OH-terminated SiO2(101) (α-cristobalite, single silanols, 4.9 OH nm⁻²), etch step (*CH2)2(*O)SiF + HF(g) → (*CH2)2SiF2 + *OH (HF breaking the Si-O back bond; CH2 in place of two of the site's O neighbours), 1.63 nm² cell / HSE06-D3(BJ)//r2SCAN+rVV10 (remark: r2SCAN+rVV10 missed its lab check on barriers) / barrier height ΔE‡ above the adsorbed pre-reaction complex 1.86 eV / ΔE‡ measured from the separated reactants 1.23 eV / ΔE‡_rev 1.28 eV
dimer-reconstructed Si(100)-(2×1) surface with each dimer atom capped by one H, etch step (*Si)2(*SiH)SiH + H2(g) → (*Si)2SiH2 + *SiH2 (H2 breaking the Si-Si dimer bond), 1.18 nm² cell / rev-vdW-DF2//r2SCAN+rVV10 (remark: r2SCAN+rVV10 missed its lab check on barriers) / barrier height measured from the adsorbed state 2.46 eV / energy of the TS referenced to the separated reactants 2.41 eV / backward reaction barrier 2.58 eV / overall barrier (largest rise from any state to a later one) 2.46 eV
Si(001)-2x1:H, reaction PH3(g) + H* → PH2* + H2(g) (exchange with a surface group; the two bonds swap partners) at a surface Ge atom next to Si, 2.36 nm² cell / RPBE//r2SCAN+rVV10 (remark: not checked against measurements) / ΔE‡ (from the adsorbed state) 2.00 eV / apparent barrier referenced to separated reactants 2.22 eV / energy barrier of the reverse surface reaction, from adsorbed products 2.29 eV / overall reaction barrier, maximum energy rise from any state to a subsequent state, including product desorption 2.22 eV